{"formula": "substitutional C at the Se site in a freestanding 2H-WSe₂ monolayer under a compressive biaxial strain of 2%", "xc": "r2SCAN+rVV10", "stable charge state at midgap Fermi level [e]": 0.00}